Calculated properties

We ran PBE on SnNiPF (space group P4/mmm) (pressurized to 4 GPa) and found that its mean atomic volume is 16.4 Å3/atom.